According to r²SCAN, a vacant In site near the interface of Al2O3 with In-terminated InP(001) (at 1.2 Å into InP off interface 1, the cation-terminated InP (001) upper face bordering Al2O3, with bonds to 2 O and 2 P) (remark: one site in one model; one charge is only metastable; the same calculation in HSE06 missed its lab check) has an energy of the -1/-2 transition level relative to the valence-band edge of InP of 1.34 eV, an energy of the -1/-3 transition level relative to the valence-band edge of InP of 1.36 eV and an energy of the -2/-3 transition level relative to the valence-band edge of InP of 1.37 eV. According to HISS, H_i near the HfO2/InP(001) interface with In termination (0.5 Å into the amorphous HfO2 from interface 2, the lower cation-terminated (001) face of InP against HfO2, bonded to 1 H at charge +1, bonded to 1 Hf + 1 In at charge -1) (remark: one site in one model; a metastable level in HSE06; the defect moves or rebonds away from this site; a charge may be bound only by the small cell; the same calculation in HSE06 missed its lab check) has an energy of the 0/-1 transition level relative to the valence-band edge of InP of 1.68 eV.